Relaxed structures from a DFT study of Cl substituting for Si at the metastable form of the coincidence interface of C54 TiSi2(001) with N-terminated TiN(111)

They can include metastable forms and reference structures, such as a clean host or a free molecule. Learned potentials proposed many of the starting structures, and made any amorphous part.

A slab (ClN76Si79Ti97, net moment 0.6 μB), relaxed in r2SCAN with the first 59 atoms held:
253
Lattice="11.873 4.1324 0 2.3153 12.3972 0 0 0 33.23" pbc="T T F"
Ti 6.681 12.847 12.448
Ti 1.513 0.639 12.522
Ti 5.979 2.877 12.541
Ti 7.616 5.262 12.514
Ti 4.733 5.464 12.549
Ti 12.098 7.407 12.549
Ti 9.21 7.651 12.517
Ti 6.356 7.856 12.505
Ti 3.435 8.077 12.505
Ti 7.928 10.238 12.548
Ti 5.11 10.427 12.481
Ti 3.102 3.053 12.57
Ti 10.534 5.026 12.566
Ti 1.791 5.681 12.616
Ti 10.799 10.035 12.579
Ti 2.23 10.663 12.608
Ti 12.423 12.433 12.615
Ti 9.538 12.677 12.582
Ti 11.206 15.053 12.567
N 4.486 2.087 13.59
N 1.609 2.26 13.645
N 10.602 6.675 13.614
N 7.726 6.929 13.596
N 1.984 7.333 13.628
N 6.113 4.529 13.705
N 6.452 9.472 13.668
N 5.291 12.108 13.702
N 9.004 4.4 13.827
N 9.258 9.31 13.815
N 3.703 9.65 13.781
N 10.833 11.763 13.75
N 7.948 11.984 13.769
N 2.391 12.278 13.806
N 9.711 14.342 13.759
N 12.093 9.033 13.856
N 12.606 14.183 13.867
N 3.217 4.712 14.22
N 4.814 7.095 14.188
Si 4.128 8.533 15.147
Ti 4.155 11.219 15.131
Si 6.618 12.36 15.052
Ti 9.077 11.016 15.167
Si 8.97 5.514 15.3
Ti 6.744 7.011 15.324
Ti 11.276 15.274 15.314
Si 1.839 1.852 15.378
Ti 4.311 2.91 15.352
Si 6.627 4.293 15.409
Si 4.253 5.746 15.351
Ti 11.431 7.12 15.373
Si 9.136 8.355 15.383
Si 6.536 9.832 15.397
Si 11.361 12.067 15.446
Si 13.204 13.62 15.448
Si 9.004 14.188 15.393
Si 11.645 4.557 15.455
Ti 1.834 7.019 15.526
Si 11.561 9.672 15.485
Si 1.997 4.238 15.583
N 4.492 2.131 6.512
N 1.606 2.35 6.52
N 8.991 4.295 6.523
N 6.107 4.516 6.523
N 3.222 4.738 6.531
N 10.604 6.695 6.522
N 7.722 6.906 6.512
N 4.834 7.121 6.518
N 1.954 7.342 6.543
N 12.217 9.093 6.538
N 9.342 9.304 6.518
N 6.456 9.517 6.503
N 3.566 9.732 6.517
N 10.96 11.694 6.539
N 8.079 11.915 6.509
N 5.188 12.133 6.5
N 2.306 12.348 6.519
N 12.568 14.083 6.536
N 9.697 14.304 6.526
Ti 2.987 1.401 7.331
Ti 11.981 5.747 7.349
Ti 9.1 5.964 7.343
Ti 6.218 6.186 7.342
Ti 7.836 8.576 7.332
Ti 4.951 8.792 7.333
Ti 9.45 10.969 7.347
Ti 6.569 11.188 7.317
Ti 3.688 11.401 7.332
Ti 8.185 13.583 7.337
Ti 7.484 3.576 7.351
Ti 4.6 3.795 7.351
Ti 1.721 4.011 7.361
Ti 3.334 6.402 7.363
Ti 10.717 8.356 7.354
Ti 2.071 9.008 7.37
Ti 12.329 10.752 7.383
Ti 11.067 13.358 7.368
Ti 12.682 15.75 7.355
N 1.493 0.676 8.874
N 5.998 2.849 8.876
N 3.106 3.077 8.881
N 10.495 5.024 8.886
N 7.62 5.236 8.879
N 4.72 5.457 8.894
N 1.838 5.677 8.906
N 12.101 7.426 8.885
N 9.222 7.636 8.881
N 6.335 7.842 8.867
N 3.453 8.063 8.886
N 10.834 10.031 8.911
N 7.962 10.245 8.867
N 5.07 10.464 8.858
N 2.19 10.673 8.89
N 12.447 12.419 8.912
N 9.579 12.639 8.891
N 6.693 12.863 8.865
N 11.199 15.027 8.9
Ti 4.495 2.157 10.019
Ti 1.605 2.348 10.043
Ti 9 4.295 10.035
Ti 10.609 6.686 10.038
Ti 7.711 6.892 10.024
Ti 4.83 7.115 10.024
Ti 9.339 9.3 10.03
Ti 6.451 9.513 10.016
Ti 3.571 9.724 10.036
Ti 8.079 11.912 10.008
Ti 5.183 12.124 9.986
Ti 9.698 14.315 10.037
Ti 6.108 4.52 10.07
Ti 3.227 4.74 10.069
Ti 1.956 7.326 10.096
Ti 12.222 9.088 10.064
Ti 10.96 11.697 10.091
Ti 2.311 12.333 10.059
Ti 12.584 14.076 10.069
N 6.578 11.177 11.229
N 2.993 1.411 11.26
N 7.504 3.575 11.299
N 4.599 3.806 11.309
N 1.727 4.014 11.32
N 12.001 5.738 11.29
N 9.12 5.966 11.294
N 6.206 6.177 11.291
N 3.331 6.391 11.328
N 10.719 8.376 11.299
N 7.827 8.576 11.267
N 4.96 8.772 11.256
N 2.069 9.005 11.328
N 9.433 10.984 11.322
N 3.706 11.385 11.295
N 11.064 13.375 11.332
N 8.192 13.595 11.264
N 12.706 15.745 11.328
N 12.322 10.753 11.353
Ti 3.023 9.061 17.385
Ti 7.817 9.078 17.436
Si 7.785 11.815 17.42
Ti 10.165 13.198 17.431
Ti 5.476 13.25 17.378
Si 7.788 3.54 17.54
Ti 5.463 4.99 17.487
Ti 10.213 4.958 17.456
Si 7.915 6.38 17.549
Si 5.425 7.72 17.49
Si 10.206 10.433 17.537
Si 5.456 10.579 17.479
Si 3.006 11.784 17.463
Si 12.567 14.672 17.519
Si 5.505 2.245 17.58
Si 0.787 2.27 17.616
Si 3.119 3.592 17.599
Si 3.149 6.33 17.565
Si 10.186 7.67 17.579
Ti 12.63 9.089 17.648
Si 12.508 11.756 17.695
Ti 0.73 0.792 19.647
Si 3.128 2.192 19.647
Si 10.167 3.591 19.62
Si 10.246 6.334 19.647
Si 5.517 6.384 19.636
Si 3.037 7.726 19.631
Si 7.813 7.705 19.637
Ti 5.447 9.112 19.61
Si 3.121 10.47 19.584
Si 7.848 10.499 19.597
Si 10.151 11.815 19.63
Si 5.382 11.855 19.599
Si 10.21 14.591 19.638
Si 0.698 3.542 19.734
Si 5.436 3.567 19.668
Ti 3.107 4.973 19.713
Ti 7.834 4.953 19.662
Ti 10.211 9.084 19.697
Ti 7.799 13.207 19.651
Ti 12.559 13.243 19.676
Si 12.614 10.477 19.76
Si 9.077 4.248 21.748
Ti 6.588 11.16 21.748
Ti 13.743 15.279 21.678
Si 4.261 1.536 21.792
Ti 1.927 2.887 21.83
Ti 6.689 2.893 21.778
Si 6.614 5.63 21.811
Si 11.392 5.657 21.769
Ti 4.258 7.007 21.753
Ti 9.044 7.036 21.782
Si 1.909 8.404 21.82
Si 6.664 8.399 21.755
Si 4.23 9.787 21.763
Si 8.947 9.795 21.788
Ti 11.35 11.149 21.827
Si 9.04 12.541 21.799
Si 4.267 12.572 21.826
Si 11.316 13.847 21.819
Si 4.33 4.26 21.853
Si 1.887 5.637 21.87
Si 11.406 8.444 21.853
Si 11.455 4.21 23.755
Si 4.301 8.37 23.785
Si 13.67 14.024 23.825
Si 1.774 4.314 23.925
Si 9.08 5.532 23.902
Si 4.451 5.669 23.896
Si 8.872 8.481 23.877
Si 6.751 9.766 23.851
Si 6.564 12.595 23.911
Si 8.739 13.833 23.88
Ti 11.369 15.266 23.926
Si 1.76 1.501 23.998
Si 6.816 4.329 23.979
Ti 1.992 7.046 24.041
Ti 6.695 7.049 23.991
Ti 11.254 7.065 23.968
Si 11.56 9.745 23.999
Ti 4.292 11.121 23.975
Ti 8.973 11.133 24.02
Si 11.6 12.443 24.001
Ti 4.244 2.909 24.059
Si 3.071 5.056 25.744
Si 3.037 9.044 25.68
Si 10.12 9.127 25.746
Si 10.05 12.886 25.661
Si 5.519 8.96 25.805
Ti 10.88 5.059 25.936
Si 8.99 6.877 25.895
Si 6.62 11.152 25.905
Ti 5.73 5.182 26.025
Ti 12.367 14.023 26.004
Ti 6.605 2.723 26.056
Ti 5.235 13.338 26.082
Si 8.676 4.017 26.335
Si 4.169 3.155 26.683
Cl 0.918 0.748 27.49
